Calculated properties

Crystal  Space group  Functional  Calculated band gap [eV]
Hf5O18Ra6Ti  C2/m  r²SCAN  3.08